With PBE0, we obtain for v_{Si} in HfSiO4 in I41/amd, #141 (remark: v_Si can rearrange into a lower defect) a metastable transition level ε(-1/-2) measured from the VBM of 3.89 eV and a metastable transition level ε(-2/-3) measured from the VBM of 3.13 eV.